Computed values

r2SCAN run on CrPdPt4 [Pmmm] finished: V/N = 14.9 Å³ per atom